Relaxed structures from a DFT study of Mo on C's site in SiC (P63mc)

They can include metastable forms and reference structures, such as a clean host or a free molecule. Learned potentials proposed many of the starting structures, and made any amorphous part.

A periodic cell (C47MoSi48, charge +4), relaxed in r2SCAN with forces of up to 0.48 eV/Å left:
96
Lattice="0 0 10.0772 9.2335 5.3309 0 0 10.6619 0" pbc="T T T"
Si 3.07 5.338 0.002
Si 4.614 7.973 0
Si 6.159 10.651 0.001
Si 9.213 10.67 0
Mo 1.153 11.324 1.409
C 1.533 2.647 1.885
C 4.645 2.682 1.881
C 3.08 5.291 1.888
C 6.178 5.352 1.87
C 1.548 7.893 1.884
C 4.585 7.98 1.889
C 7.608 8.056 1.885
C 9.204 10.64 1.889
C 3.061 10.669 1.881
C 6.123 10.685 1.888
C 7.724 13.334 1.871
Si 4.636 4.442 2.535
Si 3.091 7.046 2.54
Si 6.115 7.114 2.536
Si 7.647 9.816 2.54
Si 9.22 12.401 2.536
Si 6.165 12.455 2.535
Si 7.694 15.103 2.514
Si 3.189 1.841 2.615
Si 1.516 4.48 2.558
Si 4.637 9.735 2.556
Si 9.017 7.316 2.732
Si 1.607 9.483 2.732
C 1.531 4.434 4.429
C 4.617 4.434 4.413
C 7.71 4.451 4.399
C 3.074 7.089 4.421
C 6.142 7.113 4.418
C 4.606 9.771 4.427
C 7.675 9.779 4.421
C 6.149 12.443 4.412
C 9.232 12.426 4.419
C 3.075 1.776 4.454
C 9.204 7.137 4.519
C 1.549 9.734 4.519
Si 6.144 5.336 5.027
Si 7.693 13.314 5.028
Si 1.541 2.682 5.081
Si 3.083 5.319 5.05
Si 9.218 5.322 5.062
Si 1.54 7.93 5.091
Si 4.602 7.985 5.054
Si 7.636 8.03 5.09
Si 3.094 10.655 5.08
Si 6.148 10.672 5.05
Si 9.216 10.655 5.054
Si 4.634 13.336 5.064
C 4.611 2.662 6.936
C 3.065 5.318 6.928
C 6.135 5.317 6.907
C 9.204 5.315 6.946
C 1.535 7.964 6.947
C 4.603 7.987 6.932
C 7.664 8.008 6.947
C 6.14 10.657 6.928
C 9.22 10.654 6.932
C 7.674 13.316 6.907
C 1.526 2.66 6.963
C 3.067 10.655 6.962
Si 1.516 0.874 7.509
Si 3.085 3.555 7.547
Si 4.6 6.209 7.549
Si 7.638 6.231 7.505
Si 3.071 8.858 7.549
Si 9.205 8.892 7.55
Si 7.679 11.54 7.549
Si 4.623 11.554 7.546
Si 6.15 14.211 7.549
Si 9.217 14.162 7.505
Si 1.529 6.191 7.568
Si 6.125 8.889 7.568
C 6.15 3.55 9.449
C 3.099 3.566 9.444
C 4.593 6.213 9.449
C 7.602 6.242 9.397
C 3.072 8.854 9.447
C 9.204 8.894 9.447
C 7.679 11.532 9.449
C 4.639 11.562 9.442
C 9.207 14.125 9.397
C 1.539 0.889 9.468
C 1.528 6.199 9.462
C 6.132 8.885 9.462
Si 9.002 5.198 9.792
Si 1.539 2.795 9.979
Si 3.191 10.598 9.976
Si 4.622 2.668 10.072
Si 6.102 5.319 10.063
Si 1.535 7.964 10.065
Si 7.664 8.009 10.066
Si 7.659 13.287 10.063
